crystal & system & method & remark & result \\
\hline
amorphous phase of In-Ga-Zn-O with 3:2:1 cation stoichiometry & O atom (bonded to 2 In and 1 Ga; 2.71 Å from the defect) at an O vacancy holding one H (charge -1; as H on metal; the missing O was bonded to 2 In and 2 Ga; nearest metals Ga at 1.6 Å, In at 2.1 Å, Ga at 2.2 Å, In at 2.8 Å and Zn at 3.4 Å) & HSE06 on r2SCAN geometries & such values missed their lab check; a learned potential made the glass; it may ionize in a larger cell; metals trap two of the electrons, and in HSE06 such forms are almost never as stable as charge +1; the sign means little, as η is near 1 & ¹⁷O QCC (C_Q) 5.21 MHz \\
amorphous InGaZnO4 (cooled at 3 K/ps) & O atom (bonded to 3 In; 2.22 Å from the defect) at interstitial H (charge -1; as a hydroxyl; nearest metals Zn at 2.5 Å, In at 2.6 Å, In at 2.7 Å, In at 2.7 Å and In at 2.7 Å) & LAK on r2SCAN geometries & such values missed their lab check; a learned potential made the glass; metals trap two of the electrons, and in HSE06 such forms are almost never as stable as charge +1; includes a lasting rearrangement of the glass & ¹⁷O QCC (C_Q) 4.76 MHz \\
amorphous oxide of Ga and Zn in the atomic ratio 2:1 & O atom (bonded to 2 Ga and 1 Zn at 1.82 to 1.89 Å), defect-free quenched configuration #4 & r2SCAN meta-GGA & such values missed their lab check; a learned potential made the glass & ¹⁷O QCC (C_Q) 5.68 MHz; ηQ 0.39 \\
Ga₂O₃ (amorphous) & O atom (bonded to 3 Ga; 2.74 Å from the defect) at an O vacancy (charge +2; the missing O was bonded to 3 Ga; nearest metals Ga at 1.6 Å, Ga at 2.5 Å, Ga at 2.7 Å, Ga at 3.2 Å and Ga at 3.3 Å) & HSE06 on r2SCAN geometries & such values missed their lab check; a learned potential made the glass & ¹⁷O QCC (C_Q) 2.64 MHz \\